Simulation summary

compound  space group  functional  result
Ag3Sn  Pmm2  DFT (r2SCAN)  interband ε2 (0.5 eV) 54; interband ε2 (0.75 eV) 56; interband ε2 (1 eV) 43; interband ε2 (1.25 eV) 22; interband ε2 (1.5 eV) 16; interband ε2 (2 eV) 17
Ag2AuF  P4/mmm  DFT (r2SCAN)  interband ε2 (0.5 eV) 0.02; interband ε2 (0.75 eV) 7.4; interband ε2 (1 eV) 12; interband ε2 (1.25 eV) 8.1; interband ε2 (1.5 eV) 3.8; interband ε2 (2 eV) 1.8
tetragonal Ga5IrCa  P4/mmm  DFT (r2SCAN)  interband ε2 (3 eV) 16; interband ε2 (5 eV) 7.7
trigonal CoTe2  P-3m1  r2SCAN+rVV10  interband ε2 (3 eV) 8.4; interband ε2 (5 eV) 6.8
tetragonal Ir2ZrCa  P4/mmm  DFT (r2SCAN)  interband ε2 (0.5 eV) 48; interband ε2 (0.75 eV) 43; interband ε2 (1 eV) 47; interband ε2 (1.25 eV) 33; interband ε2 (1.5 eV) 19; interband ε2 (2 eV) 13
rhombohedral InY2P  R-3m  r2SCAN+rVV10  interband ε2 (3 eV) 11; interband ε2 (5 eV) 6.8
orthorhombic AlAuPd4  Cmmm  DFT (r2SCAN)  interband ε2 (0.5 eV) 56; interband ε2 (0.75 eV) 45; interband ε2 (1 eV) 38; interband ε2 (1.25 eV) 29; interband ε2 (1.5 eV) 23; interband ε2 (2 eV) 17
tetragonal Bi2LaO4Te  P4/mmm  DFT (r2SCAN)  interband ε2 (0.5 eV) 1.0; interband ε2 (0.75 eV) 1.2; interband ε2 (1 eV) 2.3; interband ε2 (1.25 eV) 2.3; interband ε2 (1.5 eV) 1.3; interband ε2 (2 eV) 0.60
orthorhombic GaCuY2Ge2  Pmm2  DFT (r2SCAN)  interband ε2 (0.5 eV) 27; interband ε2 (0.75 eV) 16; interband ε2 (1 eV) 13; interband ε2 (1.25 eV) 14; interband ε2 (1.5 eV) 21; interband ε2 (2 eV) 19
monoclinic Zr2Te3  C2/m  r2SCAN+rVV10  interband ε2 (0.5 eV) 46; interband ε2 (0.75 eV) 31; interband ε2 (1 eV) 18; interband ε2 (1.25 eV) 12; interband ε2 (1.5 eV) 13; interband ε2 (2 eV) 11
tetragonal Ag4Hf  I4/m  DFT (r2SCAN)  interband ε2 (3 eV) 12; interband ε2 (5 eV) 8.0
orthorhombic PdScY  Pnma  DFT (r2SCAN)  interband ε2 (0.5 eV) 57; interband ε2 (0.75 eV) 31; interband ε2 (1 eV) 21; interband ε2 (1.25 eV) 23; interband ε2 (1.5 eV) 23; interband ε2 (2 eV) 15